Simulation summary

Al4Ca (#139), calcium-on-aluminum antisite defect, multiplicity 4, site-symmetry group -4m2; RPBE + dilute-defect thermodynamics (remark: not checked against measurements); effective formation energy at 300 °C in the stoichiometric crystal 2.66 eV; Arrhenius formation energy at 300 °C in Al-rich material (0.2 at.% excess Al) 3.29 eV; Arrhenius formation energy at 300 °C in Ca-rich material (0.2 at.% excess Ca) -0.07 eV
Ni2Si (#62), native nickel interstitial, (Ni-Ni)_Ni dumbbell interstitial, ~⟨001⟩ orientation; PBEsol + dilute-defect thermodynamics (remark: not checked against measurements); effective formation energy at 300 °C in the stoichiometric crystal 3.32 eV; Arrhenius formation energy at 300 °C in Ni-rich material (0.2 at.% excess Ni) 3.01 eV; Arrhenius formation energy at 300 °C in Si-rich material (0.2 at.% excess Si) 4.11 eV
Ru2Si (#62), native silicon interstitial, near-⟨001⟩ Si-Ru split interstitial on the Ru site; r2SCAN + dilute-defect thermodynamics (remark: not checked against measurements); effective formation energy at 300 °C in the stoichiometric crystal 2.96 eV; Arrhenius formation energy at 300 °C in Ru-rich material (0.2 at.% excess Ru) 3.67 eV; Arrhenius formation energy at 300 °C in Si-rich material (0.2 at.% excess Si) 2.25 eV
Al3Zr (#221), aluminum-on-zirconium antisite defect; RPBE + dilute-defect thermodynamics (remark: not checked against measurements); effective formation energy at 300 °C in the stoichiometric crystal 1.45 eV; Arrhenius formation energy at 300 °C in Al-rich material (0.2 at.% excess Al) 0.67 eV; Arrhenius formation energy at 300 °C in Zr-rich material (0.2 at.% excess Zr) 2.22 eV
Al3Ti (#139), Ti_Al antisite paired with an Al interstitial, lowest-energy configuration found, D0_22 structure; PBEsol + dilute-defect thermodynamics (remark: not checked against measurements); effective formation energy at 300 °C in the stoichiometric crystal 4.09 eV; Arrhenius formation energy at 300 °C in Al-rich material (0.2 at.% excess Al) 5.04 eV; Arrhenius formation energy at 300 °C in Ti-rich material (0.2 at.% excess Ti) 3.13 eV
RuSi (Pm-3m), Si vacancy; PBEsol + dilute-defect thermodynamics (remark: the same calculation in r2SCAN missed its lab check on diffusion in compounds); effective formation energy at 300 °C in the stoichiometric crystal 0.84 eV; Arrhenius formation energy at 300 °C in Ru-rich material (0.2 at.% excess Ru) 0.00 eV; Arrhenius formation energy at 300 °C in Si-rich material (0.2 at.% excess Si) 1.68 eV
LaSi2 (#141), La_Si antisite paired with an Si interstitial, energetically most favorable configuration among those sampled; PBEsol + dilute-defect thermodynamics (remark: not checked against measurements); effective formation energy at 300 °C in the stoichiometric crystal 6.99 eV; Arrhenius formation energy at 300 °C in La-rich material (0.2 at.% excess La) 4.93 eV; Arrhenius formation energy at 300 °C in Si-rich material (0.2 at.% excess Si) 7.76 eV
Al3Lu (#221), aluminum-on-lutetium antisite defect; r2SCAN + dilute-defect thermodynamics (remark: not checked against measurements); effective formation energy at 300 °C in the stoichiometric crystal 1.74 eV; Arrhenius formation energy at 300 °C in Al-rich material (0.2 at.% excess Al) 0.00 eV; Arrhenius formation energy at 300 °C in Lu-rich material (0.2 at.% excess Lu) 3.98 eV